{"formula": "SOD-zinc(II) oxide", "xc": "r2SCAN meta-GGA", "mass density [g/cm^3]": 4.67, "signed distance to the hull of all other phases (positive above) [meV per atom]": 102, "E_coh [eV atom⁻¹]": 3.69, "experimental value": "ZnO (P63mc): cohesive energy 3.77 eV per atom; ZnO (zincite, P63mc): density 5.66 g/cm³ (293 K)"}
{"formula": "ScCl3", "sg": "R-3", "xc": "the Bethe-Salpeter equation (on r2SCAN's bands)", "first bright exciton's total oscillator strength [per nm³]": 2.50, "singlet–triplet energy gap ΔE_ST [meV]": 52.0, "S_1 exciton binding energy (BSE) [eV]": 1.568, "energy offset ΔE of the lowest optically bright exciton from the lowest singlet state [meV]": 141}